Calculated properties

formula, space group, method, result
La6Ag2O, P21/c, r2SCAN, minimum La–O interatomic distance 2.53 angstrom; minimum La–Ag interatomic distance 3.11 angstrom
Ti2NiC, Cmcm, r2SCAN, L* 77; CIELAB a* 0.00; yellowness (b*) 2; colour coordinate C* (CIELAB) 2
Ti4ZnSiN2, P-6m2, r2SCAN, Drude plasma frequency 3.50 eV; root-mean-square Fermi velocity 3.32 ×10⁵ m/s; ρλ 14.5 ×10⁻¹⁶ Ω m²; minimum plasma frequency 1.56 eV; maximum Drude plasma frequency 4.14 eV; ρ0λ along the best axis 10.7 ×10⁻¹⁶ Ω m²
Rb2CuCdF6, P4/mmm, r2SCAN, formation energy from the elements -2.52 eV per atom
potassium tetracyanocuprate(I) (K3Cu(CN)4), R3c, r2SCAN, K/G 2.66; speed of longitudinal sound waves 3.67 km s⁻¹; shear-wave speed cs 1.84 km s⁻¹; average elastic wave velocity vm 2.06 km s⁻¹; Debye temperature 230 K; minimum lattice contribution to the thermal conductivity 0.57 W/m-K
ScIrTe, F-43m, HSE06, calculated band gap 0.12 eV
Ca2Ag7Al12, P-6, r2SCAN, minimum Ag–Al interatomic distance 2.60 angstrom; minimum Ca–Ag interatomic distance 3.18 angstrom
Zr2PdPt, Pmn21, r2SCAN, reflectance trough wavelength 410 nm; reflectance at the dip minimum 38 %
Cs2NaYI6, Fm-3m, r2SCAN+rVV10, electron DOS effective mass 4.2 mₑ; Nc at 300 K 2.2e+20 per cm³; energy separation to the next conduction band 0.00 eV; hole effective mass 1.3 mₑ; density of states effective mass of holes 5.2 mₑ; VB effective density of states at 300 K 3e+20 per cm³
Sr2Ca3Pd2, C2/m, r2SCAN, optical reflectivity R at 450 nm 42 %; optical reflectivity R at 550 nm 62 %; optical reflectivity R at 633 nm 67 %; optical reflectivity R at 650 nm 68 %
ScHfRu2, P4/mmm, r2SCAN, DOS at the Fermi level 0.41 per eV per atom
LaCuGeF, P4/nmm, r2SCAN, atomic volume 17.7 Å³ per atom
LaGeSbO6, P312, r2SCAN, incompressibility 154 GPa
Pd4CuAgAu2, P4/mmm, r2SCAN, mean net atomic charge of Pd from Bader analysis -0.04 e; mean net atomic charge of Cu from Bader analysis 0.37 e; mean net atomic charge of Ag from Bader analysis 0.22 e; mean net atomic charge of Au from Bader analysis -0.21 e
Li2TlAlO4, I-42m, r2SCAN, formation energy from the elements -2.09 eV per atom
Ti2VSe6, C2/m, HSE06, calculated band gap 0.00 eV
ScZnGaSn, Pmmm, r2SCAN, electric field gradient (EFG) Vzz at tin nuclei 16.0 ×10²¹ V/m²; tin electric field gradient (EFG) asymmetry parameter 0.24
chlorothionite (K2Cu(SO4)Cl2), -, r2SCAN, electron DOS effective mass 11 mₑ; Nc at 300 K 9.5e+20 per cm³; CB1–CB2 separation within the CBM spin channel 0.00 eV; ΔE from CBM to opposite-spin CBM 3.56 eV; hole effective mass 2.9 mₑ; density of states effective mass of holes 9.1 mₑ
RbAgHg2Br6, C2/c, r2SCAN+rVV10, calculated spin-orbit-corrected direct band-gap energy 1.53 eV
Zr2Cu3AuAl2, P3m1, r2SCAN, interband contribution to ε2 at 0.5 eV 24; interband contribution to ε2 at 0.75 eV 24; interband contribution to ε2 at 1 eV 17; interband contribution to ε2 at 1.25 eV 19; interband contribution to ε2 at 1.5 eV 21; interband contribution to ε2 at 2 eV 22
ScZnSn2, P4/mmm, r2SCAN, L* 85; CIELAB a* 0.00; yellowness (b*) 4; colour coordinate C* (CIELAB) 4
CrCoIrAl, F-43m, r2SCAN, magnitude of the Cr spin magnetic moment with spin-orbit coupling 1.92 μ_B; magnitude of the Co spin magnetic moment with spin-orbit coupling 1.31 μ_B; net spin moment μS from a spin-orbit calculation 3.03 μB per formula unit
NiAuS2, R-3m, r2SCAN, formation energy from the elements -0.34 eV per atom
C14H32N6, P-1, HSE06, calculated smallest valence-to-conduction band separation at the same k-point 5.38 eV; calculated SOC-corrected band gap 5.21 eV